DFT (r2SCAN) predicts that a sheet of Hf3PtS8 (P2/m) (2 layers) has a CBM effective mass of 0.57 m0.
rev-vdW-DF2 predicts that Sn₃O₄ (P2₁/c) has a CBM effective mass of 0.58 m0.
r2SCAN+D3(BJ)+SOC gives Al₃InP₂Sb₂ (P3m1) a CBM effective mass of 0.23 m0.
DFT (r2SCAN) gives Ga₂Ag₂SO₃ (C2) a CBM effective mass of 0.19 m0.
HISS predicts that InSb₃S₂Te₄ (P1) has a CBM effective mass of 0.28 m0.
mBEEF gives BiHgBaNa (F4̄3m) (remark: doubtful) a CBM effective mass of 0.18 m0.
r2SCAN+D3(BJ) predicts that a two-dimensional structure of Hf₃S₅Te (P31m) (1 layer) has a CBM effective mass of 0.44 m0.
HSE12s predicts that Al5P2Sb3 (I-4m2) has a CBM effective mass of 0.24 m0.
N12 predicts that RbCdInCl6 (P312) has a CBM effective mass of 0.77 m0.
DFT (r2SCAN) gives Ga₂CuAsTe₂ (I4̄m2) a CBM effective mass of 0.04 m0.
DFT-PBEsol gives CdK₂GeSeS₃ (Cm) a CBM effective mass of 0.53 m0.
r2SCAN+D4 predicts that In₄S₂Se₃Te (Pm) (remark: doubtful: the gap is so narrow that the bands may be inverted) has a CBM effective mass of 0.32 m0.